{"formula": "Co4RuNi3Si3Ge", "sg": "#6", "xc": "r²SCAN", "mean distance from Ru to its 13 nearest neighbours [Å]": 2.587, "mean distance from Ni to its 13 nearest neighbours [Å]": 2.563}
{"formula": "Co2Ni5RuGe2Si6", "sg": "P1", "xc": "GGA-PBEsol", "mean distance from Ru to its 13 nearest neighbours [Å]": 2.618}